Simulation summary

compound  space group  system  theory  remark  result
rhombohedral MgCdO$_2$  R3m, rhombohedral  Li$_{Mg}$ center  r2SCAN with HSE06 band edges  further charges may be stable  ε(0/-) − E$_v$ 0.78 eV; E$_c$ − ε(0/-) 1.40 eV
tetragonal MgPt$_5$P(100) slab  P4/mmm, tetragonal  terminated by half a layer of MgPt$_2$, with Pt$_3$P beneath  DFT-r2SCAN  -  surface energy per unit area 2.13 J/m²
cubic PbTiO3  Pm-3m  (211) surface, ending in half a plane of O over PbTiO, from the bulk band edges  DFT-HSE06  -  E$_{vac}$ − E$_{CBM}$ 3.88 eV
tetragonal AgMg$_2$InS$_4$  I$\bar{4}$2m, tetragonal  H$_{i}$ center  r2SCAN with HSE06 band edges  -  ε(+/-) − E$_v$ 2.08 eV; E$_c$ − ε(+/-) 0.73 eV
monoclinic C$_{10}$H$_8$Br$_4$CdN$_2$  P2$_1$/c, monoclinic  -  r2SCAN+rVV10  -  enthalpy of formation -0.12 eV per atom
B19 MoIr  -  neutral Va$_{Mo}$ center, Mo-rich  DFT-r2SCAN  -  E$_{form}$ 3.33 eV
hexagonal LaTa$_7$O$_{19}$(0001) slab  P$\bar{6}$c2, hexagonal  terminated by half a layer of O, with O beneath  DFT-r2SCAN  -  filled surface-state level above E$_v$ 0.76 eV; average surface stress (f$_{xx}$ + f$_{yy}$)/2 (positive in tension) 2.1 N/m
orthorhombic HfCrP  Pnma, orthorhombic  neutral Va$_{Hf}$ center, Hf-rich  DFT-r2SCAN  -  formation energy before geometry optimization 3.02 eV; ΔM$_{net}$ 0.5 μ_B
LiTlNd2Mo4O16  C2/c  Mo vacancy, site 8f at 0.01 0.25 0.65  r2SCAN with HSE06 band edges  -  N$_{unpaired}$ (q = +1) 1; N$_{unpaired}$ (q = 0) 0.00; N$_{unpaired}$ (q = -1) 1; N$_{unpaired}$ (q = -2) 2; N$_{unpaired}$ (q = -3) 1; N$_{unpaired}$ (q = -4) 0.00
orthorhombic Mn$_2$CoSn  Imm2, orthorhombic  neutral Va$_{Co}$ center, Co-rich  DFT-r2SCAN  -  formation energy before geometry optimization 0.64 eV; ΔM$_{net}$ 1.2 μ_B
LiNbO3-type ZnSnO3  R3c  Pm on Zn's site  DFT-HSE06  4f levels left out  ε(+/0) − E$_v$ 3.13 eV; E$_c$ − ε(+/0) 0.01 eV
orthorhombic Bi(HSeO$_3$)(SeO$_3$)  Cmc2$_1$, orthorhombic  (100) surface, terminated by 2 O, with BiHSe$_2$O$_2$ beneath, from the bulk band edges  DFT-HSE06  -  E$_{vac}$ − E$_{CBM}$ 1.81 eV